hydroxylated α-cristobalite SiO₂(101) (single silanols, 4.9 OH/nm²), reaction In-O-H* + Ti(OMe)4 → In-O-Ti(OMe)3* + MeOH (next cycle's ligand exchange; following O-H* + InMe3 → O-InMe2* + CH4 and then O-InMe2* + H2O → O-InMe(OH)* + CH4 and then O-InMe(OH)* + H2O → O-In(OH)2* + CH4; the grafted In is bonded to one O and one OH of the surface), in-plane supercell area of 1.63 nm² by HSE06-D3(BJ)//r2SCAN+rVV10 (remark: the starting surface has a lower form) → computed band gap of the thin slab before the reaction step (surface states included) 6.17 eV, top of the slab's occupied states referenced to vacuum before the step -8.52 eV, position of the initial slab's lowest empty electronic state relative to E_vac -2.35 eV, computed band gap E_g of the thin slab with surface states at the transition-state geometry 5.67 eV, computed E_LUMO − E_HOMO of the thin slab after the step (surface states counted, any volatile product removed) 5.50 eV, position of the slab's highest filled level on the vacuum scale following the reaction and release of any volatile product -7.58 eV
NH₂/NH-terminated β-Si₃N₄(0001) (6.0 and 6.0 nm⁻², respectively), reaction N-Si(NCO)3* + NH3 → N-Si(NCO)2(NH2)* + HNCO (co-reactant's ligand exchange; following N-H* + Si(NCO)4 → N-Si(NCO)3* + HNCO; the grafted Si is bonded to one NH of the surface), in-plane supercell area of 1.50 nm² by HSE06-D3(BJ)//r2SCAN+rVV10 → computed band gap of the thin slab before the reaction step (surface states included) 4.52 eV, top of the slab's occupied states referenced to vacuum before the step -5.53 eV, position of the initial slab's lowest empty electronic state relative to E_vac -1.01 eV
H/Si(110) at a coverage of one H on every top-layer Si atom, etch step (*Si)SiCl3 → *SiCl + SiCl2(g) (SiCl2 leaving; once the site has reacted with 2 HCl), simulation cell of 1.25 nm² by HSE06-D3(BJ)//r2SCAN+rVV10 (remark: its k-points omit Γ, so the gap may be too wide; other bonds change too) → computed energy gap E_g of the thin slab with its surface states at the transition state 2.15 eV